DFT results

compound; space group; case; method; remark; result
intermetallic Rh₃Fe; P6₃/mmc, no. 194; -; GGA-PBEsol; -; "average DOS within approximately ±0.4 eV of the Fermi level 1.286 states/eV per atom; spin polarization around the Fermi energy 33.12 %; maximum atom-resolved spin moment 2.744 μB"
intermetallic MnRhZn₂; P4/mmm, no. 123; -; GGA-PBEsol; -; "average DOS within approximately ±0.4 eV of the Fermi level 0.599 states/eV per atom; spin polarization around the Fermi energy -46.87 %; maximum atom-resolved spin moment 3.497 μB; local orbital moment on the most magnetic species 0.017 μB; Voigt–Reuss–Hill shear modulus 56.56 GPa; aggregate Young's modulus Y (VRH) 151.0 GPa"
TiRhNi4; F-43m; -; SOGGA; -; average DOS within approximately ±0.4 eV of the Fermi level 1.410 states/eV per atom
intermetallic NbFeCo₄; F4̄3m, no. 216; -; HSE; -; "average DOS within approximately ±0.4 eV of the Fermi level 0.396 states/eV per atom; spin polarization around the Fermi energy -8.66 %; maximum atom-resolved spin moment 3.270 μB"
Cu₂NiCoNbTi; P3m1, no. 156; 1/1 SL; r²SCAN; -; average DOS within approximately ±0.4 eV of the Fermi level 0.792 states/eV per atom
NbGeO₄; Cmmm, no. 65; 1/1 SL; LDA (VWN); -; average DOS within approximately ±0.4 eV of the Fermi level 0.213 states/eV per atom
intermetallic BaSrGa₆Al₂; Pmn2₁, no. 31; 2/2 SL; mBEEF; -; average DOS within approximately ±0.4 eV of the Fermi level 0.266 states/eV per atom
CrZrTaC3; Imm2; -; r²SCAN; -; "average DOS within approximately ±0.4 eV of the Fermi level 0.279 states/eV per atom; spin polarization around the Fermi energy 36.79 %; maximum atom-resolved spin moment 2.477 μB"
cobalt ruthenium antimonide (CoRu₂Sb); P4/mmm, no. 123; -; HSE; not the ground state; "average DOS within approximately ±0.4 eV of the Fermi level 0.254 states/eV per atom; spin polarization around the Fermi energy -17.41 %; maximum atom-resolved spin moment 2.386 μB"
intermetallic MoCr₅AlGa; P4̄m2, no. 115; 2/2 SL; LAK; -; average DOS within approximately ±0.4 eV of the Fermi level 0.622 states/eV per atom
intermetallic FeNi₄; I4/m, no. 87; -; MS0; -; "average DOS within approximately ±0.4 eV of the Fermi level 0.756 states/eV per atom; spin polarization around the Fermi energy -60.45 %; maximum atom-resolved spin moment 3.049 μB"
WMoSiGe₃; Amm2, no. 38; 1/1 SL; WC; -; average DOS within approximately ±0.4 eV of the Fermi level 0.232 states/eV per atom
intermetallic TaWCo₈Cu₂; P4̄m2, no. 115; 1/1 SL; DFT-LDA; -; average DOS within approximately ±0.4 eV of the Fermi level 1.445 states/eV per atom
NbSe2; R-3m; -; r2SCAN-L; -; average DOS within approximately ±0.4 eV of the Fermi level 0.553 states/eV per atom
intermetallic Ru₂CuAl₃; Cmmm, no. 65; -; r²SCAN; -; average DOS within approximately ±0.4 eV of the Fermi level 0.289 states/eV per atom
BaSrMg2Si2; P4mm; -; r²SCAN; -; average DOS within approximately ±0.4 eV of the Fermi level 0.098 states/eV per atom
intermetallic LiPdCu₆; P4/nmm, no. 129; 2/2 SL; v2-sregTM; -; average DOS within approximately ±0.4 eV of the Fermi level 0.319 states/eV per atom
gallium aluminum indium oxide (Ga₂AlInO₄); R3̄m, no. 166; 1/1 SL; r²SCAN; -; average DOS within approximately ±0.4 eV of the Fermi level 0.061 states/eV per atom
molybdenum platinum silicide (MoPtSi); Pnma, no. 62; -; GGA-PBEsol; -; average DOS within approximately ±0.4 eV of the Fermi level 0.648 states/eV per atom
intermetallic W₂IrPt; Pmm2, no. 25; 1/1 SL; WC; -; average DOS within approximately ±0.4 eV of the Fermi level 0.541 states/eV per atom
sodium thulium sulfide (NaTmS₂); R3̄m, no. 166; -; PBEsol+SOC; -; "average DOS within approximately ±0.4 eV of the Fermi level 1.561 states/eV per atom; maximum atom-resolved spin moment 1.488 μB; magnitude of the largest atomic orbital magnetic moment 2.565 μB"
GaAlB₂N₃Sb; R3m, no. 160; 1/1 SL; optB88-vdW; -; average DOS within approximately ±0.4 eV of the Fermi level 0.096 states/eV per atom
Zr₄S₅Se₂Te; P3m1, no. 156; -; rev-vdW-DF2; -; average DOS within approximately ±0.4 eV of the Fermi level 0.244 states/eV per atom
vanadium cobalt silicide (VCo₂Si₃); R3m, no. 160; -; GGA-PBEsol; -; average DOS within approximately ±0.4 eV of the Fermi level 0.498 states/eV per atom